DFT results

crystal	space group	case	functional	remark	result
Pb2MgSeTe2	I4mm, no. 107	(110)-oriented surface, thickness t = 6.3 Å	DFT-PBE	-	electron affinity χ 3.92 eV
ScInAl2N4 (scandium indium aluminum nitride)	Pm, no. 6	neutral native Sc interstitial, 32 atoms/cell	DFT-PBE	-	maximum atomic displacement in the host lattice 0.866 angstrom
MgCdSn2O6 (magnesium cadmium tin oxide)	R3, no. 146	Al-for-Sn substitution (site 1 of 2), Al doping level: 25%	DFT-PBE	-	net spin magnetisation per cell 0.997 Bohr magnetons; largest atomic spin magnetic moment 0.080 Bohr magnetons
RhAl3	P4/mmm	(110) surface, 8.1 Å film	DFT-PBE	-	E_surf 1.45 J/m^2
BiAsSb2Se3Te3	Pm, no. 6	-	RPBE+D3	doubtful: it includes the strain energy of another functional's geometry	formation energy from the elements -0.19 eV/atom
WMoC (tungsten molybdenum carbide)	P21/c, no. 14	(001)-oriented surface, thickness t = 6.1 Å	PET-MAD-S 1.6 (machine-learned potential)	-	E_surf 3.28 J/m^2
InCu3O2 (indium copper oxide)	R-3m, no. 166	(0001)-oriented surface, thickness t = 13.1 Å	DFT-PBEsol	-	electron affinity χ 3.85 eV
MgZn5O6 (magnesium zinc oxide)	P3m1, no. 156	P-for-O substitution (site 2 of 6), 1 out of 18	DFT-PBE	-	net spin magnetisation per cell 0.998 Bohr magnetons; largest atomic spin magnetic moment 0.254 Bohr magnetons